{"formula": "Rh2CrGe", "sg": "Fm-3m", "xc": "r²SCAN", "ε_2 at 3 eV excluding the intraband (Drude) term": 13, "ε_2 at 5 eV excluding the intraband (Drude) term": 14}